DFT results

Within DFT (PBEsol), AlPd₆Ba₂As in R3̄m, rhombohedral is found to have a mean density of states in a window of roughly ±0.4 eV centred on EF of 0.382 states/eV per atom.